Computed values

Formula & Space group & System & Theory & Result \\
\hline
Mo2Zn3O9 & P2_1/m & Bi_Zn center (site 2 of 3), substituted fraction x = 1/6 & SOGGA11 & substitution energy E_sub 1.8 eV \\
NbVO4(100) surface & Cmm2 & slab thickness = 9.9 Å & optB88-vdW & magnetization M 0.2 Bohr magnetons per atom \\
Co3Ge2 & C2/m & - & DFT (PBEsol) & atomic volume 12 Å3/atom \\
LiNaS & P4/nmm & Pb_Na center, 6.25% Pb doping & r2SCAN meta-GGA & lattice parameter a 4.012 Å; c 6.642 Å; mean dopant–neighbour distance over the 9 closest atoms 3.014 Å; atomic volume change ΔΩ/Ω0 2.288 % \\